## tetragonal ordered Mg0.75Zn0.25Te (space group #121)
HSEsol results
E_form: -0.90 eV atom⁻¹

## tetragonal BaGdMo2N5 (space group #123)
r2SCAN results
E_form: -0.97 eV atom⁻¹

## MgHg4Se5 (space group I-4m2)
r2SCAN+rVV10 results
E_form: -0.47 eV atom⁻¹

## orthorhombic Nd2Rh3Pb5 (space group #36)
r2SCAN results
E_form: -0.50 eV atom⁻¹

## Li4Ag4Cd3 (space group R-3m), no spin
r2SCAN results
E_form: -0.18 eV atom⁻¹

## monoclinic Sc5Rh (space group #12)
r2SCAN results
E_form: -0.33 eV atom⁻¹

## Al4AsP3 (space group P-43m)
HSE06 results
E_form: -0.70 eV atom⁻¹

## X2-Sc2SiO5 (space group C2/c)
r2SCAN+rVV10 results
E_form: -3.61 eV atom⁻¹

## tetragonal LiRhPb4 (space group #140)
r2SCAN+rVV10 results
E_form: -0.19 eV atom⁻¹

## monoclinic ordered Ga0.5Al0.5Cl2 (space group #14)
HSE06 results
E_form: -1.41 eV atom⁻¹

## HfF4 (space group C2/c)
r2SCAN results
E_form: -4.07 eV atom⁻¹
expt.: formation enthalpy = -1931.8 kJ/mol (298 K)

## NaGdTi2O6 (space group Pmc21)
r2SCAN+U results
E_form: -3.33 eV atom⁻¹

## orthorhombic Ba2SrIr (space group #71)
r2SCAN+rVV10 results
E_form: -0.17 eV atom⁻¹

## monoclinic Mn(SeO3)2 (space group #14)
r2SCAN+U results
E_form: -1.21 eV atom⁻¹

## LiScGe2O6 (space group P21/c)
r2SCAN results
E_form: -2.44 eV atom⁻¹

## tetragonal BeInAlTe4 (space group #82)
r2SCAN results
E_form: -0.50 eV atom⁻¹